First-principles data

ordered Mg0.75Cd0.25O (space group Pmn21, #31) by DFT (r2SCAN) => pressure derivative of the band gap 22.9 meV/GPa, calculated slope of Eg versus the natural logarithm of volume -2.75 eV, calculated logarithmic volume derivative of the minimum direct bandgap -3.22 eV, bulk modulus 120 GPa
Nb2OF8 (space group P2/c, #13) by r²SCAN+rVV10 => pressure derivative of the band gap 32.4 meV/GPa, calculated slope of Eg versus the natural logarithm of volume -0.45 eV, calculated logarithmic volume derivative of the minimum direct bandgap -0.23 eV, bulk modulus 13.8 GPa
MnVWO6 (space group P-1, #2) by r²SCAN+U => pressure derivative of the band gap -26.2 meV/GPa, calculated slope of Eg versus the natural logarithm of volume 3.02 eV, calculated logarithmic volume derivative of the minimum direct bandgap 2.86 eV, volume dependence of the magnetic moment, ∂ln m/∂ln V 0.16, bulk modulus 115 GPa
Ca2GeAs2 (space group P21/c, #14) by DFT (r2SCAN) => pressure derivative of the band gap 0.2 meV/GPa, calculated slope of Eg versus the natural logarithm of volume -0.01 eV, calculated logarithmic volume derivative of the minimum direct bandgap 0.76 eV, bulk modulus 47.0 GPa
PSe (space group P21/c, #14) by r²SCAN+rVV10 => pressure derivative of the band gap -161 meV/GPa, calculated slope of Eg versus the natural logarithm of volume 1.94 eV, calculated logarithmic volume derivative of the minimum direct bandgap 1.85 eV, bulk modulus 12.0 GPa
MgNbVO6 (space group P42nm, #102) by DFT (r2SCAN) => pressure derivative of the band gap 5.8 meV/GPa, calculated slope of Eg versus the natural logarithm of volume -1.06 eV, bulk modulus 183 GPa
ThOS (space group P4/nmm, #129) by DFT (r2SCAN) => pressure derivative of the band gap -23.5 meV/GPa, calculated slope of Eg versus the natural logarithm of volume 3.36 eV, calculated logarithmic volume derivative of the minimum direct bandgap 3.36 eV, bulk modulus 143 GPa [experiment: bulk modulus 201 GPa]
gamma-glycine (C2H5O2N) by r²SCAN+rVV10 => pressure derivative of the band gap -36.7 meV/GPa, calculated slope of Eg versus the natural logarithm of volume 1.15 eV, calculated logarithmic volume derivative of the minimum direct bandgap 1.04 eV, bulk modulus 31.2 GPa